amorphous In-Ga-Zn-O (In:Ga:Zn = 3:1:1), Zn atom (neighbours O at 1.97, 2.00 and 2.00 Å; H at 1.76 Å; nearest metal In at 3.08 Å; 1.76 Å from the defect) at an O vacancy holding two H (charge +2; as one H on metal and a hydroxyl; the missing O was bonded to 1 In and 3 Zn; nearest metals In at 2.0 Å, Zn at 2.1 Å, Zn at 2.3 Å, Zn at 2.8 Å and Zn at 3.1 Å) by HSE06 ΔSCF on r²SCAN geometries (remark: not checked against measurements; a learned potential made the glass; without the cell's charged background, about 0.2 eV higher per unit of positive charge) -> ΔEB(Zn 2p) with respect to the pristine-film Zn average 0.61 eV
the gas-phase reaction YCl3(NH2Me) → YCl3 + MeNH2 by a collision-limit estimate on PBE0-D3(BJ) (remark: not checked against measurements) -> log10 of an upper bound on the high-pressure rate constant in s⁻¹ at 200 °C 0.7, log10 of an upper bound on the high-pressure rate constant in s⁻¹ at 300 °C 3.7, log10 of an upper bound on the high-pressure rate constant in s⁻¹ at 400 °C 5.8
Si52N56H16 supercell representing Si-rich amorphous SiN:H with 13 at% H, reaction Si-N + NH3 → Si-NH2 + H-N of one molecule with one Si-N bond, at one 1.75 Å bond picked for a low transition state, with the attacked Si bonded to 3 N and 1 Si, and the leaving N to 1 H and 2 Si at angles of 109° and 123° to the bond by r²SCAN+rVV10 (remark: this method missed its lab check on reaction energies; the glass is a bond-switching model; the attacked bond doesn't fully break) -> energy change on reaction, starting from the free gas and the gas-free glass (negative when favoured) -0.45 eV
B20 CoSi, niobium on the cobalt site by PBEsol (remark: not checked against measurements) -> change in defect formation energy at -1.5% volumetric strain under hydrostatic deformation 299 meV, change in defect formation energy at +1.5% volumetric strain under hydrostatic deformation -289 meV, strain-induced change in formation energy, (001) biaxial strain of -2% 480 meV, strain-induced change in formation energy, (001) biaxial strain of +2% -472 meV, formation energy relative to the unstrained crystal at -1% strain under [100] uniaxial stress 84 meV, formation energy relative to the unstrained crystal at +1% strain under [100] uniaxial stress -86 meV
CH3O on Ru(0001) in the presence of preadsorbed EtCp (1.9 ligands/nm²), periodic surface cell of 1.59 square nanometres by rev-vdW-DF2 -> q_Bader(ads) -0.52 e, work-function difference between the surface with and without the adsorbate -0.13 eV, largest harmonic frequency of the adsorbed species 2987 cm⁻¹
gas-phase reaction ZnHBr → ZnBr + H by ωB97M-V//PBE0-D3(BJ) -> bond strength as the dissociation enthalpy at T = 298 K 331.8 kJ mol⁻¹, ΔG (298 K, 1 bar) 298 kJ mol⁻¹, ΔG (500 K, 1 bar) 274 kJ mol⁻¹, ΔG (700 K, 1 bar) 250 kJ mol⁻¹
substrate-free ZrO2 film 8 cation layers thick, cut parallel to the (112) plane of the tetragonal P42/nmc crystal, ε∥ = -3% (biaxial), both faces clean, (hkl) in the 3.6 × 3.6 × 5.2 Å setting by r²SCAN+rVV10 (remark: not checked against measurements; it may have no barrier to the lower form; only metastable; the k-mesh can miss a band edge) -> E_vac − E_CBM(bulk) averaged over both faces 2.55 eV
clean (0001) facet of Co, inhibitor layer of butanal (bound by butanal → C4H7O* + ½ H2), 1.47 nm² periodic slab model by RPBE//r²SCAN+rVV10 (remark: r2SCAN+rVV10 missed its lab check on layers' densities and losses) -> coverage-dependent reaction energy per added molecule (4.1 to 4.8 molecules per nm²) 0.53 eV, coverage-dependent reaction energy per added molecule (4.8 to 5.4 molecules per nm²) 1.16 eV, coverage-dependent reaction energy per added molecule (5.4 to 6.1 molecules per nm²) 2.37 eV, coverage-dependent reaction energy per added molecule (6.1 to 6.8 molecules per nm²) 4.11 eV
Sn-doped t-Hf0.5Zr0.5O2 (P42/nmc, 12.5% Sn on cation sites), 0 GPa, Hf14Zr14Sn4O64 quasirandom supercell, single configuration by r²SCAN+rVV10 -> effective coordination number (ECN) of Sn 5.7, mean bond length at Sn sites 2.065 Å, effective coordination number (ECN) of Hf 6.4, mean bond length at Hf sites 2.128 Å, effective coordination number (ECN) of Zr 6.3, mean bond length at Zr sites 2.139 Å
clean CoSi2(111) with the surface stacking sequence Si/Co/Si, Cl atom (in C2H6ClSi; bonded to Si) of reacted SiMe2Cl2 (split into C2H6ClSi (on Co) and Cl (on Co and Si)), adsorbate coverage of 0.91 per nm² by r²SCAN ΔSCF on r²SCAN+rVV10 geometries (remark: not checked against measurements; other products may be lower) -> core-level Cl 2p3/2 binding-energy shift (relative to Cl bonded to Si in gaseous SiMe2Cl2, after adding the adsorbate-free surface's work function) -2.31 eV, initial-state part of the Cl 2p3/2 shift (relative to Cl bonded to Si in gaseous SiMe2Cl2, after adding the adsorbate-free surface's work function) 0.00 eV, final-state (screening) part of the Cl 2p3/2 shift (relative to Cl bonded to Si in gaseous SiMe2Cl2, after adding the adsorbate-free surface's work function) -2.31 eV
gaseous SiMe2(NH2)⁺, singlet, cation of: amidodimethylsilicon by ωB97X-D3(BJ) -> ZPE 2.757 eV
In2O3 (Ia-3) at a substitutional H doping level of 1.9×10²¹/cm³ (4.17% of O positions), regularly spaced neutral dopants, constrained to the pristine r2SCAN cell, no SO coupling by TASK on r²SCAN geometries (remark: not checked against measurements) -> free electrons per dopant 1
a-SiO2 functionalized with OH at 4.1 groups/nm², surface O atom (bonded to Si, and to B of the adsorbate; accepting an H bond from O; 0.7 Å below the adsorbate-free surface's top heavy atom) beside reacted BH3 (split into BH2 (on O) and H (on Si)), adsorbate coverage of 0.69 per nm² by HSE06 ΔSCF on r²SCAN+rVV10 geometries (remark: its lab check passed, but had no case like this; one small patch, and a learned potential made the glass; the surface is metastable, as it has a lower form; other products may be lower) -> O 1s binding energy (referenced to the vacuum level of the adsorbate-free surface, calibrated to one measured line) 538.88 eV, O 1s CLS relative to the substrate component 0.71 eV
TiSi2 [Fddd, orthorhombic], ruthenium diffusing by the vacancy mechanism, Ti sublattice, paired with V_Ti, lattice parameters a < b < c, rich limits at the elemental references or the onset of spontaneous vacancy formation, other compounds not considered by PBEsol on r²SCAN geometries (remark: the same calculation in r2SCAN missed its lab check; an upper bound; diffusion in real samples may be far faster) -> activation energy of diffusion with equilibrium vacancies, Ti-rich 8.05 eV, activation energy of diffusion with equilibrium vacancies, Si-rich 6.04 eV
one nickel atom on a suspended hexagonal BN single layer with one nitrogen monovacancy, TS for passing through the sheet by r²SCAN+rVV10 -> vertical displacement from the sheet midplane, upward positive -0.30 Å, Bader charge of Ni -0.49 e, Hirshfeld spin moment of Ni 0.20 μB, total magnetic moment 1 μB, d_min(Ni–B) 1.77 Å, energy penalty for distorting the sheet 2.16 eV
Ta(CH3C(CH2)CH3)Br4 adsorbed on the Al-terminated Al3Ta(110) surface by rev-vdW-DF2 -> q_Bader(ads) -2.56 e, Δφ on adsorption at 1.4 nm² per adsorbate 1.00 eV, largest harmonic frequency of the adsorbed species 3001 cm⁻¹